First-principles data

Q: What does r2SCAN+rVV10 with HSE06 band edges give for Pm-3m CsPbF3(110) on P63mc CdS(11-20) (remark: this method missed its lab check)?
A: The conduction offset (film less substrate) is 0.73 eV.

Task: estimate the r2SCAN result for Na5Sr3 [P4/mmm].
Answer: electrons outside the atoms per formula unit 0.23

Q: What does r2SCAN give for orthorhombic Zr2Ru5Si3 [Cmc21, No. 36]?
A: The elastic constant (C44) is 78.5 GPa.

Task: estimate the r2SCAN+rVV10 result for monoclinic RbNaPdAs [P21/m, No. 11].
Answer: volume 26.0 Å³ per atom

Task: estimate the r2SCAN result for monoclinic La4Pt2Ag5 [P2/m, No. 10].
Answer: field gradient Vzz (Pt) 29.3 ×10²¹ V/m² and field gradient's asymmetry (Pt) 0.70

Task: estimate the r2SCAN result for trigonal SrRuSbO6 [P312, No. 149].
Answer: rms displacement at 298 K (O, c) 0.094 Å and rms displacement at 298 K (O, perpendicular to c) 0.086 Å

Q: What does r2SCAN give for the 193Ir Mössbauer parameters of orthorhombic Y2Ir2In [Immm, No. 71]?
A: The quadrupole splitting (Ir) is -3.95 mm/s, the field gradient Vzz (Ir) is -23.1 ×10²¹ V/m² and the field gradient's asymmetry (Ir) is 0.83.

Q: What does r2SCAN give for the 197Au Mössbauer parameters of rhombohedral Eu3Au2 [R-3, No. 148]?
A: The quadrupole splitting (Au) is -1.32 mm/s, the field gradient Vzz (Au) is -11.4 ×10²¹ V/m² and the field gradient's asymmetry (Au) is 0.73.